Calculated properties

With PET-MAD (a learned potential), we obtain for a Σ27(115) grain boundary in Cu with substitutional S at the tight site a segregation energy per defect of -0.0883 eV, a grain boundary energy (GBE) of 0.692 J/m² and an excess volume of 1.32 Å.
Calculations on a Σ19(116) grain boundary in Mo, second form, with C in hole 2 with PET-MAD (a learned potential) yield a segregation energy per defect of -1.98 eV, a grain boundary energy (GBE) of 1.04 J/m² and an excess volume of 0.233 Å.
Calculations on the S-decorated (10-13) grain boundary of Ru (interstitial site no. 1) with LDA (SIESTA, on a learned potential's structure, single-ζ) yield a specific resistance AR of 0.5775 fΩ m².
With r2SCAN (our DFT code, on VASP's structure), we obtain for a-Ti0.50Si0.50/Si (wide contact sample 1, dopant: P_Si, plane 5, site 8, NN: 4 Si) a segregation energy ΔE_seg vs. bulk of -0.22 eV and a ΦBn shift of -0.343 eV.
Calculations on oxygen adsorbed on a single atomic layer of iridium on silver (111) with BEEF-vdW (Quantum ESPRESSO) yield an oxygen adsorption energy (θ = 1/4 ML) of -3.13 eV, an adsorption energy of oxygen on increasing the coverage from 1/4 to 1/2 ML of -1.90 eV, a differential adsorption energy of oxygen on going from 1/2 to 1 monolayer of -1.37 eV, a work-function change Δφ at 1/4 monolayer of -0.33 eV and an O–surface stretching frequency at 1/4 ML of 270 cm⁻¹.
Calculations on atomic oxygen on a +10% strained Cu(111) surface with the mean of r2SCAN and BEEF-vdW yield an oxygen adsorption energy (θ = 1/4 ML) of -2.07 eV, an adsorption energy of oxygen on increasing the coverage from 1/4 to 1/2 ML of -1.03 eV, a differential adsorption energy of oxygen on going from 1/2 to 1 monolayer of 0.359 eV, a work-function change Δφ at 1/4 monolayer of 0.87 eV and an energy change on swapping the surface and subsurface layers under oxygen of 0.00 eV atom⁻¹.
With a tunnelling model on r2SCAN (VASP, unrelaxed), we obtain for wide sample 8 of the Si/amorphous Ti0.50Si0.50 junction with Si replaced by S at site 1 of the film (coordination shell of 4 Ti and 3 Si) a common logarithm of the specific contact resistance ρc in Ω·cm² of -9.20.
Calculations on a Σ11(332) grain boundary in Mo with C in hole 3 and O for its roomy atom and O for its tight atom with PET-MAD (a learned potential) yield a segregation energy per defect of -1.94 eV and an excess volume of 1.01 Å.